Crystal  Symmetry  Method  Remark  Alloy formation enthalpy from the I4/mmm parent compounds Rb<sub>2</sub>MgI<sub>4</sub> and Rb<sub>2</sub>MgCl<sub>4</sub> [meV/atom]
Rb<sub>2</sub>MgICl<sub>3</sub>  Immm, no. 71  DFT (LDA)  doubtful: the cell and its end members may not have kept one structure  81.83